Simulation summary

rev-vdW-DF2 run on reaction Al(C2H5)3* → Al(C2H5)2* + C2H5* on Al-terminated RuAl(100) precovered with 2.5 (EtCp) per nm², in-plane cell area 1.61 nm² (remark: this method missed its lab check on clean surfaces' barriers; the barrier may be far too high, as the path may not begin at the reactant's lowest pose; the layer rearranges into a higher form than its reference, and a lower one may exist; the search may have missed a lower arrangement of the layer; any barrier to entering the layer is left out; no saddle, and the path may rise further) finished: E_max of the proposed path vs. gas-phase reactant = 0.21 eV
rev-vdW-DF2 run on reaction HCl* → Cl* + H* on Si/Ti-terminated C54-TiSi2(131) (axes a < b < c) (remark: this method missed its lab check; no saddle, as the path falls straight to the products; a reactant or product has no intact minimum) finished: E_max of the proposed path vs. gas-phase reactant = -0.15 eV
optB88-vdW//rev-vdW-DF2 run on O₃* dissociation to O₂* + O* on O/Rh(211) with an initial coverage of 7.5 O atoms/nm², in-plane cell area 1.07 nm² (remark: the same calculation in rev-vdW-DF2 missed its lab check on clean surfaces' barriers; the layer rearranges into a higher form than its reference, and a lower one may exist; any barrier to entering the layer is left out; no saddle, as the path falls straight to the products) finished: E_max of the proposed path vs. gas-phase reactant = -2.04 eV